DFT results

We ran r2SCAN on CsNiPu2S4 (space group Cmcm) and found that its principal EFG component V_zz at the Cs site is 6.14 ×10²¹ V/m², its η of the EFG at Cs is 0.80, its magnitude of the Cs quadrupole coupling constant is 0.509 MHz, its maximum cesium nuclear quadrupole resonance (NQR) frequency is 0.102 MHz, its principal EFG component V_zz at the Ni site is -7.25 ×10²¹ V/m² and its η of the EFG at Ni is 0.79.
When LiLaBiH (space group P4/nmm) is calculated with r2SCAN shifted to the HSE06 gap+SOC, the ordinary refractive index at 589 nm is 3.99 and the c-axis refractive index at 589 nm is 3.48.
We ran r2SCAN on Hf4Zr4In3 (space group Immm) and found that its N(E_F) is 0.63 per eV per atom.
We ran r2SCAN on Hf6PdTe2 (space group P-62m) and found that its N(E_F) is 0.47 per eV per atom.
We ran r2SCAN on HfNiCuZn (space group F-43m) and found that its heat of formation is -0.29 eV atom⁻¹.
When Mg4ZnTa3N8 (space group R-3m) is calculated with r2SCAN, the atomic volume is 10.4 Å3/atom.
When Nb2CoB2 (space group P4/mbm) is calculated with r2SCAN, the ε_1 at 633 nm is 6.4 and the imaginary part of the dielectric constant at a wavelength of 633 nm is 24.
When PtCuGa (space group C2/m) is calculated with r2SCAN, the spectral reflectance R(λ) at 450 nm is 47 %, the spectral reflectance R(λ) at 550 nm is 54 %, the spectral reflectance R(λ) at 633 nm is 66 % and the spectral reflectance R(λ) at 650 nm is 68 %.